First-principles data

Q: What does HISS give for hexagonal Gd2O3 in P-3m1 (-3.6% biaxial strain in the (10-10) plane, other dimensions held)?
A: The net spin moment is 2.80 μ_B/atom.

Q: What does revPBE0 give for Hf2SnVO8 in Cmm2?
A: The net spin moment is 0.08 μ_B/atom.